Simulation summary

* hydroxylated α-cristobalite SiO2(101) (single silanols, 4.9 OH/nm²), loss peak (mostly the O-H stretch of weakly hydrogen-bonded OH bonded to Si; the lower in wavenumber of 2 such) in the infrared difference spectrum (after less before, reacting groups only, field normal to the surface, 20 cm-1 line width) of the step Mo(CO)6 → Mo(CO)5* + CO, computational cell 1.6 nm² in area: r²SCAN+rVV10 (remark: not checked against measurements; the product may have lower forms) equivalent single-line IR intensity of the bleach (peak-height basis, per cell) 25 km/mol
* bare amorphous InGaZnO4, loss peak (mostly the antisymmetric C-H stretch of CH3 bonded to Al) in the infrared difference spectrum (after less before, reacting groups only, field normal to the surface, 20 cm-1 line width) of the step AlMe2* → AlMe* + Me* (earlier: AlMe3 monomer dissociates at its bond to Me), 1.2 nm² cell: r²SCAN+rVV10 (remark: not checked against measurements; one small patch, and a learned potential made the glass; the product may have lower forms) equivalent single-line IR intensity of the bleach (peak-height basis, per cell) 10 km/mol
* β-Si3N4(0001) functionalized with NH2 at 6.0/nm² and NH at 6.0/nm², loss peak (mostly the N-H stretch of hydrogen-bonded NH2 bonded to Si; the higher in wavenumber of 2 such) in the infrared difference spectrum (after less before, reacting groups only, field normal to the surface, 20 cm-1 line width) of the step N-H* + N-Hf(NH2)3* → (N)2Hf(NH2)2* + NH3 (earlier: HfCl4 binds at N-H and loses Cl as HCl, then NH3 replaces the grafted group's Cl with NH2, releasing HCl (three times)), computational cell 1.5 nm² in area: r²SCAN+rVV10 (remark: not checked against measurements; the product may have lower forms) equivalent single-line IR intensity of the bleach (peak-height basis, per cell) 27 km/mol
* (0001)-oriented α-Al2O3 with a hydroxylated surface (15.3 bridging OH sites/nm²), loss peak (mostly the O-H stretch of OH bonded to two Al; the higher in wavenumber of 2 such) in the infrared difference spectrum (after less before, reacting groups only, field normal to the surface, 20 cm-1 line width) of the step O-H* + Ru(EtCp)2 → O-Ru(EtCp)* + EtCpH, computational cell 1.4 nm² in area: r²SCAN+rVV10 (remark: not checked against measurements; the product may have lower forms) equivalent single-line IR intensity of the bleach (peak-height basis, per cell) 25 km/mol
* uncovered (111) face of rhodium, loss peak (mostly the C-H stretch of CH3 bonded to N; the lower in wavenumber of 2 such) in the infrared difference spectrum (after less before, reacting groups only, field normal to the surface, 20 cm-1 line width) of the step NMe2* + H* → HNMe2 (earlier: HNMe2 dissociates at a bond to H), computational cell 1.0 nm² in area: r²SCAN+rVV10 (remark: not checked against measurements; the product may have lower forms) equivalent single-line IR intensity of the bleach (peak-height basis, per cell) 3.7 km/mol
* bare Mo(110), loss peak (mostly the antisymmetric deformation of CH3 bonded to three Mo) in the infrared difference spectrum (after less before, reacting groups only, field normal to the surface, 20 cm-1 line width) of the step Me* → CH2* + H* (earlier: Me is adsorbed alone), 1.1 nm² cell: r²SCAN+rVV10 (remark: not checked against measurements; the product may have lower forms) equivalent single-line IR intensity of the bleach (peak-height basis, per cell) 4.0 km/mol